crystal & symmetry & case & functional & heat of formation [eV per atom] \\
\hline
W₅O₂N₆ & No. 194 & - & HSE06 & -0.77 \\
La₄CoFeTi₂Ge₂N₆ & No. 115 & - & r²SCAN & -1.36 \\
Pt₂GaSe₅F & No. 11 & - & r2SCAN+rVV10 & -0.81 \\
Sr₄S₃ & No. 123 & - & r²SCAN & -2.11 \\
CaLa₂IrO₆ & No. 2 & - & r²SCAN & -2.79 \\
CuCdSi₃As₅ & No. 29 & - & r2SCAN+rVV10 & -0.12 \\
Fe3Sn7 & Im-3m & - & r²SCAN & 0.23 \\
Cu₃Co₉O₁₆ & No. 115 & - & r2SCAN+U & -1.15 \\
MnGa₂Si₃ & No. 65 & - & r²SCAN & -0.04 \\
Sc₁₁Ag₁₅Ge₂₁ & No. 25 & treated as non-magnetic & r²SCAN & -0.36 \\
NbSn₂ & No. 12 & treated as non-magnetic & r²SCAN & -0.06 \\
BaInNb₂N₅ & No. 33 & - & r²SCAN & -0.88 \\
Mn₂NbSb & No. 139 & - & r²SCAN & -0.05 \\
Fe₂SBr₂ & No. 12 & - & r2SCAN+rVV10 & -0.57 \\
BaSb₂O₆ & No. 162 & - & r2SCAN+rVV10 & -2.13 \\
ZnCoO₂ & No. 33 & - & r2SCAN+U & -1.47 \\